Computed values

| Formula | Symmetry | Method | Result |
|---|---|---|---|
| BCa₂Rh₆ | Fm3̄m | r²SCAN | absorption cross section per unit volume of a small sphere in water from 400 to 700 nm 19 μm²/μm³; absorption cross section per unit volume of a small sphere in water from 700 to 1350 nm 2.9 μm²/μm³ |
| Ca₂CuSi₃Zn₄ | P4̄m2 | r²SCAN | average atomic basin volume of calcium from Bader analysis 13.6 Å3; average atomic basin volume of copper from Bader analysis 16.4 Å3; average atomic basin volume of zinc from Bader analysis 16.1 Å3; average atomic basin volume of silicon from Bader analysis 22.0 Å3 |
| Co₃Nb₂Zn | P6₃/mmc | r²SCAN | ε2 at 0.5 eV excluding the intraband (Drude) term 87; ε2 at 0.75 eV excluding the intraband (Drude) term 63; ε2 at 1 eV excluding the intraband (Drude) term 46; ε2 at 1.25 eV excluding the intraband (Drude) term 41; ε2 at 1.5 eV excluding the intraband (Drude) term 36; ε2 at 2 eV excluding the intraband (Drude) term 32 |
| ordered Mg₀.₅Cd₀.₅Ag | Fm3̄m | r²SCAN | first-neighbor distance r(Ag–Cd) 2.88 Å; first-neighbor distance r(Mg–Ag) 2.88 Å |
| PdRh₂Sc₄Zn | R3̄m | r²SCAN | formation energy -0.8 eV atom⁻¹ |
| Bi₂Ca₂Zn | P2₁/c | r²SCAN+rVV10 | mean atoms-in-molecules (AIM) charge on Ca 1.40 e; mean atoms-in-molecules (AIM) charge on Zn 0.03 e; mean atoms-in-molecules (AIM) charge on Bi -1.42 e |
| La₈P₃SbTe₄ | R3̄m | r²SCAN+rVV10 | reflectance at 450 nm 28 %; reflectance at 550 nm 28 %; reflectance at 633 nm 23 %; reflectance at 650 nm 22 % |
| Ba2LaThO6 | P21/c | r²SCAN | average volume per atom 18 Å3/atom |